DFT results

Calculations on Y8GeSe3S4 in R-3m, #166 with r2SCAN yield a hyperbolic bandwidth of 0.00 eV and a mean imaginary part of the interband dielectric function from 800 to 2500 nm of 21.

With r2SCAN, we obtain for YPtZn3 in P2_1/m, #11 a hyperbolic bandwidth of 0.00 eV and a mean imaginary part of the interband dielectric function from 800 to 2500 nm of 44.